DFT results

According to PET-OMat-S (machine-learned potential), ScInGe2Sb2Te8 (space group R3m) (remark: doubtful: it includes the strain energy of another functional's geometry) has a ScGeSbTe4–InGeSbTe4 mixing energy (R3m endmembers as reference) of -0.676 meV/atom.